First-principles data

We ran DFT (PBEsol) on Se substituting for Br in Ba2H3Br (space group P-3m1) (1 in 9) (remark: doubtful: the k-mesh, or the interpolation on it, may be too coarse) and found that its calculated widest gap near the Fermi level is 1.889 eV.